Within r2SCAN, Sn4OsCa (space group I4/mcm) is found to have a density ρ of 8.06 g/cc, a formation energy with respect to competing phases of 79 meV per atom, a cohesive energy Ec of 4.07 eV/atom and a DOS(EF) of 0.16 per eV per atom.
Within r2SCAN+rVV10, Hg3Ga4Se9 (space group C2) is found to have a calculated energy band gap of 1.11 eV.
CuRb2SbSe4 (space group P21/m) was studied in HSE06, where its calculated energy band gap equals 1.47 eV.
B20 CoSi was studied in r2SCAN, where its average volume per atom equals 10.5 Å³ per atom.
VNaF6 (space group R-3) was studied in r2SCAN+U, where its formation energy equals -2.93 eV/atom.
Within r2SCAN, Al7Pt4Lu3 (space group Immm) is found to have a formation energy of -1.04 eV/atom.
Within r2SCAN, IrBaGe2As (space group I4mm) is found to have a density ρ of 8.52 g/cc, a formation energy with respect to competing phases of 51 meV per atom, a cohesive energy Ec of 4.62 eV/atom and a DOS(EF) of 0.30 per eV per atom.
Within HSE06, InCuCs2Cl6 (space group P4/mmm) is found to have a calculated direct gap Eg^dir of 1.16 eV.
BeCO3 (space group P21/c) was studied in r2SCAN+rVV10, where its formation energy equals -1.99 eV/atom. Experimentally, BeCO3 (phase not stated) has a formation enthalpy of -245 kcal/mol (298.15 K).
EuNaBO3 (space group P63/m) was studied in r2SCAN, where its maximum atomic magnetic moment μ_max equals 6.79 μ_B, its saturation magnetisation μ_0M_s equals 1.10 T and its energy gain of the FM state over the most stable alternative spin configuration equals 2 meV per magnetic atom.
GdKTe2 (space group R-3m) was studied in r2SCAN, where its G equals 18.5 GPa and its E equals 46 GPa.
Within PBE, CrNi4Cu2Sb (space group I4/mmm) is found to have a magnetization M of 0.47 μB per atom.
Within r2SCAN+rVV10, Tl2FeSe2 (space group C2/m) is found to have a maximum atomic magnetic moment μ_max of 3.28 μ_B, a saturation magnetisation μ_0M_s of 0.00 T and an energy gain of the FM state over the most stable alternative spin configuration of -19 meV per magnetic atom.
Within HSE06, Y2CaTe4 (space group R-3m) is found to have a calculated direct gap Eg^dir of 2.47 eV.
Within r2SCAN+rVV10, K2ReCl6 (space group P4/mmm) is found to have a magnetization M of 0.33 μB per atom.
Ga3NaTe5 (space group P1) was studied in HSEsol, where its magnetization M equals 0.00 μB per atom.
CrFeO4 (space group Pc) was studied in r2SCAN+U, where its average volume per atom equals 9.8 Å³ per atom.
Rb2TlAlF6 (space group F-43m) was studied in HSE06, where its calculated energy band gap equals 7.00 eV.
Within r2SCAN+D3, ordered Ga0.5Al0.5SbSe3 (space group Pmn21) is found to have a calculated energy band gap of 1.23 eV.
Within G0W0 from r2SCAN, alpha-Fe2O3 (space group R-3c) (start: r²SCAN) is found to have an Eg (G0W0/r2SCAN) of 2.40 eV, a minimum direct quasiparticle gap within a single spin channel (G_0W_0, r²SCAN starting point) of 2.41 eV, a spin splitting of the conduction band edge (r2SCAN+G0W0) of 0.00 eV and a spin splitting ΔE_VBM (G₀W₀/r²SCAN) of 0.00 eV. Measurements on Fe2O3 (R-3c) find a band gap of 2.1 eV (hematite, n-type).
RhTe6Br3 (space group R-3c) (non-spin-polarized) was studied in PBE, where its formation energy equals -0.32 eV/atom.
Within r2SCAN, CuLaO3 (space group Im-3) is found to have a formation energy of -2.25 eV/atom.
Within r2SCAN+rVV10, Ca(OH)2·H2O (space group C2/m) is found to have an average volume per atom of 9.4 Å³ per atom.
Within r2SCAN, Ti3ScB5O (space group Cmcm) is found to have an average volume per atom of 9.4 Å³ per atom.